## [Fe(C4H5NO4)(H2O)3]⁺(aq), octahedral, sextet, ligand bound by 1 amine N and 2 carboxyl O; ligand, in any protonation state: iminodiacetate
B3LYP-D4/C-PCM with 12 explicit outer waters results
number of solute–outer water hydrogen bonds with the solute as donor: 7
no. of H-bonds accepted from outer H₂O: 4